{"compound": "AsPtS2Y4", "space_group": "P2/m, #10", "method": "r²SCAN", "ε′(633 nm)": 4.8, "Im(ε) at 633 nm": 4.1}
{"compound": "NiSn", "space_group": "Pbam, #55", "method": "r²SCAN", "ε′(633 nm)": -1.4, "Im(ε) at 633 nm": 17}
{"compound": "CaYIr", "space_group": "F-43m", "method": "r²SCAN", "ε′(633 nm)": -7.8, "Im(ε) at 633 nm": 11}
{"compound": "At2ClZr", "space_group": "Cmcm, #63", "method": "r2SCAN+rVV10", "ε′(633 nm)": 5.4, "Im(ε) at 633 nm": 0.46}
{"compound": "Ba5Ga5In", "space_group": "P-6m2, #187", "method": "r²SCAN", "ε′(633 nm)": 0.80, "Im(ε) at 633 nm": 19}
{"compound": "Au2Ca5Pd", "space_group": "Pbam, #55", "method": "r²SCAN", "ε′(633 nm)": -11, "Im(ε) at 633 nm": 10}
{"compound": "Cl2La4OsRh", "space_group": "P2/m, #10", "method": "r2SCAN+rVV10", "ε′(633 nm)": 7.2, "Im(ε) at 633 nm": 10}
{"compound": "Au4GaZn8", "space_group": "Pmm2, #25", "method": "r²SCAN", "ε′(633 nm)": -17, "Im(ε) at 633 nm": 21}
{"compound": "La2MgSr", "space_group": "P4mm, #99", "method": "r²SCAN", "ε′(633 nm)": -10, "Im(ε) at 633 nm": 16}
{"compound": "AuCd3", "space_group": "P6_3cm, #185", "method": "r²SCAN", "ε′(633 nm)": -21, "Im(ε) at 633 nm": 38}
{"compound": "FeNiZn2", "space_group": "P4/mmm, #123", "method": "r²SCAN", "ε′(633 nm)": -1.5, "Im(ε) at 633 nm": 17}
{"compound": "AgSe5Sn4", "space_group": "I4/m, #87", "method": "r2SCAN+rVV10", "ε′(633 nm)": 23, "Im(ε) at 633 nm": 36}
{"compound": "WNi9Ga2", "space_group": "P4/mmm", "method": "r²SCAN", "ε′(633 nm)": -8.5, "Im(ε) at 633 nm": 31}
{"compound": "Pd2CuZn5", "space_group": "I4/mmm", "method": "r²SCAN", "ε′(633 nm)": -19, "Im(ε) at 633 nm": 9.9}
{"compound": "Pd3Pt", "space_group": "I4/mmm, #139", "method": "r²SCAN", "ε′(633 nm)": -20, "Im(ε) at 633 nm": 20}
{"compound": "CMnPdY2", "space_group": "P4/mmm, #123", "method": "r²SCAN", "ε′(633 nm)": -1.0, "Im(ε) at 633 nm": 12}
{"compound": "CoLa2MgSr", "space_group": "P4/mmm, #123", "method": "r²SCAN", "ε′(633 nm)": -4.2, "Im(ε) at 633 nm": 15}
{"compound": "Au3Cu4Pd", "space_group": "Pmma, #51", "method": "r²SCAN", "ε′(633 nm)": -11, "Im(ε) at 633 nm": 13}
{"compound": "Zr4SnSe8", "space_group": "R-3m", "method": "r2SCAN+rVV10", "ε′(633 nm)": 13, "Im(ε) at 633 nm": 7.6}
{"compound": "PdPt2Sn4", "space_group": "R-3m, #166", "method": "r²SCAN", "ε′(633 nm)": -4.8, "Im(ε) at 633 nm": 17}
{"compound": "InRu4Zr3", "space_group": "R-3m, #166", "method": "r²SCAN", "ε′(633 nm)": 15, "Im(ε) at 633 nm": 19}
{"compound": "GaMn", "space_group": "I4_1/amd, #141", "method": "r²SCAN", "ε′(633 nm)": -0.36, "Im(ε) at 633 nm": 24}
{"compound": "In2Pd3Ti2", "space_group": "R-3m, #166", "method": "r²SCAN", "ε′(633 nm)": 0.84, "Im(ε) at 633 nm": 22}
{"compound": "ScY3", "space_group": "Imm2, #44", "method": "r²SCAN", "ε′(633 nm)": -0.03, "Im(ε) at 633 nm": 20}